At the r2SCAN+rVV10 level, InAsTe3 in C2/m shows a calculated lowest direct bandgap of 0.46 eV.
According to r2SCAN+rVV10, SbAs3 in R3 has a calculated lowest direct bandgap of 1.14 eV.
According to HSE, Ba3W2O9 in R-3c has a calculated lowest direct bandgap of 5.07 eV and a calculated band-gap energy (incl. SOC) of 4.97 eV.
At the r2SCAN+U level, Ni2(PO4)F in C2/c shows a calculated lowest direct bandgap of 3.69 eV.